optB88-vdW predicts that PbSiGe2 in P-4m2 has an E_form of 0.22 eV/atom.
GGA-PBEsol gives GeSb4S4 in P-3m1 (remark: doubtful: it includes the strain energy of another functional's geometry) an E_form of -0.18 eV/atom.
PBE+U predicts that LiCr3Ag4O8 in R-3m has an E_form of -1.37 eV/atom.
GGA-PBE predicts that the Ca-Mg-Al compound CaMg2Al2 in Cm has an E_form of -0.08 eV/atom.
LDA predicts that AgWO3 in Pm-3m has an E_form of -1.73 eV/atom.
GGA-PBE predicts that Nb2S2SeTe in P3m1 (remark: doubtful: it includes the strain energy of another functional's geometry) has an E_form of -0.84 eV/atom.
LAK gives the V-Ga compound V3Ga in Cmmm an E_form of -0.14 eV/atom.
PET-OMAD-S+D3(BJ) (machine-learned potential) gives CdHgCl2Br2 in P2_1/m (P21/m-type order, 0% pairs of dissimilar atoms) an E_form of -0.90 eV/atom.
LDA gives the Cu-Co compound CuCo in R-3m (remark: doubtful: it includes the strain energy of another functional's geometry) an E_form of 0.16 eV/atom.
PET-OMat-S (machine-learned potential) gives Pt5Ni3Ge2Si6 in Pm an E_form of -0.52 eV/atom.
LDA predicts that the gold manganese antimonide AuMnSb in I-4m2 has an E_form of 0.25 eV/atom.
GGA-PBEsol gives In2GaN2As in P3m1 an E_form of 0.01 eV/atom.
GGA-PBE predicts that beta-Sn3N4 (remark: doubtful: it includes the strain energy of another functional's geometry) has an E_form of 0.34 eV/atom.
LDA predicts that the iridium ruthenium germanide IrRuGe2 in Pmc2_1 (remark: doubtful: it includes the strain energy of another functional's geometry) has an E_form of -0.28 eV/atom.
GGA-PBEsol gives Hf2GeSiTe2 in P-4m2 an E_form of -0.75 eV/atom.
MACE-MPA-0 (machine-learned potential) predicts that BaSnHfZrO6 in R3m has an E_form of -3.04 eV/atom.
LDA gives FeCo3Ni in R3m (remark: doubtful: it includes the strain energy of another functional's geometry) an E_form of 0.08 eV/atom.
GGA-PBE gives the barium zirconium vanadium sulfide Ba2ZrVS6 in P-3m1 an E_form of -1.58 eV/atom.
GGA-PBE gives the tungsten tantalum antimonide WTaSb2 in P-6m2 an E_form of 0.41 eV/atom.
SevenNet-l3i5 (machine-learned potential) gives CsBe2BO3F2 in R32 an E_form of -2.87 eV/atom.
optB88-vdW predicts that the Fe-Ir-Ni compound Fe2IrNi5 in I4/mmm (remark: doubtful: it includes the strain energy of another functional's geometry) has an E_form of -0.08 eV/atom.
revPBE predicts that Fe4AsP in P4mm (remark: doubtful: it includes the strain energy of another functional's geometry) has an E_form of -0.13 eV/atom.
GGA-PBE gives the yttrium ruthenium phosphide YRu2P2 in I4/mmm (remark: doubtful: it includes the strain energy of another functional's geometry) an E_form of -1.02 eV/atom.
GGA-PBE gives the Al-Ta compound AlTa in P3m1 (remark: doubtful: it includes the strain energy of another functional's geometry) an E_form of -0.02 eV/atom. When AlTa (phase not stated) is measured, the formation enthalpy is -19.2 kcal/mol (298 K).